Li2BaCd2Ge2 (R-3m), (10-11) surface, 11.7 Å film
functional: r2SCAN
surface energy σ: 0.73 J/m²

NiCuSb2(11-20) surface (P-3m1), 6.1-Å-thick slab
functional: r2SCAN
work function: 4.71 eV

TaCo3(0001) surface (P63/mmc), 8.2-Å-thick slab
functional: r2SCAN
magnetization M: 0.61 μB per atom

SrCaAg(100) surface (I4mm), 9.5-Å-thick slab
functional: HSE06
remark: doubtful: it includes the strain energy of another functional's geometry
surface energy σ: 0.59 J/m²

Sr3Ga2Al2 (C2/m)
functional: mBEEF
mean density of states in a window of roughly ±0.4 eV centred on E_F: 0.518 states/eV per atom

Ba2AuO2Br (R-3m), (11-20) surface, 6.4 Å film
functional: PBEsol
CBM depth below vacuum: 1.73 eV

fluorite-type PtSn2(311) surface (Fm-3m), 3.9-Å-thick slab
functional: PBEsol
mean density of states in a window of roughly ±0.2 eV centred on E_F: 0.660 states/eV per atom

Co6BSn2(111) surface (Fm-3m), 4.3-Å-thick slab
functional: PBEsol
work function: 4.79 eV

K2SrBe2F8 (R-3m), Mg-for-Be substitution, 1/8 substitution
functional: HSE06
calculated largest eigenvalue gap in the neighborhood of the Fermi level: 9.149 eV
calculated energy gap between occupied and unoccupied states: 9.149 eV

Hf6TiN7 (R-3m), Se substituting for N (site 1 of 4), 4.76% Se
functional: r2SCAN
mean density of states in a window of roughly ±0.4 eV centred on E_F: 0.329 states/eV per atom

wolframite-type MgMoO4(010) surface (P2/c), 17.1-Å-thick slab
functional: WC
CBM depth below vacuum: 3.86 eV

Al6P5As (C222)
functional: PET-OMat-S (machine-learned potential)
G_H: 45.68 GPa
isotropic Young's modulus in the Voigt–Reuss–Hill (VRH) scheme: 115.1 GPa
Poisson's ratio (Voigt–Reuss–Hill average): 0.260
hardness (Vickers, empirical estimate): 6.897 GPa

NaFeGe2O6 pyroxene(110) surface, 13.1-Å-thick slab
functional: HISS
remark: not the ground state
calculated E_gap: 4.78 eV

Sn5Ge4Si (Cm), Sb-for-Sn substitution (site 5 of 5), 10% Sb doping
functional: r2SCAN
lattice parameter along the a axis: 14.29 Å
b: 4.351 Å
c-axis length: 10.58 Å
avg. dopant–NN distance (4 neighbors): 2.717 Å
volumetric strain based on volume per atom: 1.454 %

MnP-type PtSi
functional: PBEsol
mean density of states in a window of roughly ±0.4 eV centred on E_F: 0.239 states/eV per atom

Pd5PtPb14 (I4mm)
functional: r2SCAN
mean atomic volume: 25.4 Å³ per atom

Sb3AsS6, neutral As-on-Sb antisite defect (3-fold site) in a sheet, periodic cell with 40 atoms
functional: PBEsol
remark: doubtful
CBM depth below vacuum: 4.53 eV

SrLa2SnO6(001) surface (P21/c), 12.0-Å-thick slab
functional: r2SCAN
CBM depth below vacuum: 2.75 eV

Nb2Co3Ag (Ama2)
functional: PBEsol
mean density of states in a window of roughly ±0.4 eV centred on E_F: 1.250 states/eV per atom
G_H: 66.65 GPa
isotropic Young's modulus in the Voigt–Reuss–Hill (VRH) scheme: 180.2 GPa
Poisson's ratio (Voigt–Reuss–Hill average): 0.352
polycrystalline longitudinal sound velocity: 5.515 km s⁻¹
polycrystalline transverse sound velocity: 2.637 km s⁻¹

La2Au4Ga3Sb (P-4m2)
functional: PBEsol
mean density of states in a window of roughly ±0.4 eV centred on E_F: 0.490 states/eV per atom

Mn2Fe5Al(100) surface (I4/mmm), 7.7-Å-thick slab
functional: MACE-MPA-0 (machine-learned potential)
surface energy σ: 2.35 J/m²

W5Mo4 (I4/mmm)
functional: OFR2
mean density of states in a window of roughly ±0.4 eV centred on E_F: 0.539 states/eV per atom

Hf4MoGe3 (C2/c), Zn-for-Ge substitution (next to 2 Ge and 8 Hf), 1/12 substitution
functional: optB88-vdW
mean density of states in a window of roughly ±0.4 eV centred on E_F: 0.595 states/eV per atom

Co2PtNi3(010) surface (Amm2), 3.9-Å-thick slab
functional: HSE06
remark: doubtful: the run may have ended in a false, metastable or unconverged electronic or spin state
mean density of states in a window of roughly ±0.2 eV centred on E_F: 0.222 states/eV per atom
near-E_F spin polarization: 16.43 %
highest spin moment of any atom: 2.316 Bohr magnetons